crystal  symmetry  theory  surface energy per unit area [J/m2]
BaCa2P2(10-12) surface  P-3m1, trigonal  r2SCAN+rVV10  0.73